DFT results

Formula & Case & Theory & Remark & Segregation energy from interstitial solution in bulk molybdenum (negative when the solute is bound) [eV] \\
\hline
O at the Σ19 (116)[1-10] STGB in bcc Mo & most stable interstitial site, one solute atom per 0.61 nm² & r²SCAN & this method missed its lab check & -2.74 \\